DFT results

rev-vdW-DF2//r2SCAN+rVV10 gives the reaction Mo(cht)(CO)3 → Mo(cht)(CO)2* + CO (Mo(cht)(CO)3 = tricarbonyl(cycloheptatriene)molybdenum) at a full inhibitor layer of butylphosphonic acid (bound by BuPO3H2 + OH* → PC4H10O3* + H2O; 3.4 per nm²) on amorphous SiO2 with 4.1 OH per 100 Å² of surface (1.45 nm² supercell) (remark: not checked against measurements; from a constrained structure, not a true saddle; one patch of a glass that a learned potential made; the slab has a lower form) a transition-state energy referenced to the reactants at infinite separation of 3.51 eV, an activation barrier from the adsorbed state of 4.20 eV and a shift of the transition-state energy by the inhibitor, inhibited less uninhibited surface, each at its best site of 2.69 eV. B2GP-PLYP-D3(BJ)//ωB97X-D3(BJ) gives the appearance of O⁺ from gaseous ClOF under electron impact (co-products: ClF + 2 e⁻) (remark: not checked against measurements) a thermodynamic threshold energy at 0 K of 15.26 eV. LAK on r2SCAN geometries predicts that an O atom (bonded to 1 In and 2 Zn; 3.53 Å from the defect) at an O vacancy holding one H (charge -1; as H on metal; the missing O was bonded to 1 In, 1 Ga and 1 Zn; nearest metals In at 1.7 Å, Zn at 1.8 Å, Ga at 2.3 Å, In at 3.7 Å and In at 4.2 Å) in a-InGaZnO4 (low density, 4.75 g/cc) (remark: such values missed their lab check; a learned potential made the glass; metals trap two of the electrons, and in HSE06 such forms are almost never as stable as charge +1; the sign means little, as η is near 1) has a ¹⁷O C_Q of -4.74 MHz. LDA on r2SCAN+rVV10 geometries predicts that a free-standing HfO2 slab (parent phase: monoclinic P21/c, orientation: (100), cation layers: 7) (clean surface) (remark: not checked against measurements) has a surface energy per unit area (mean of both faces) of 2.3 J m⁻², a total energy relative to the bulk m-phase (P21/c) of 556.1 meV per cation and an absolute electrostatic potential energy difference between the vacuum regions on either side of the slab of 0.19 eV.